[r2SCAN meta-GGA] (001)-oriented CuO8P2Zn2 surface (space group P-1, No. 2), 18.4 Å slab: surface energy per unit area = 0.39 J/m^2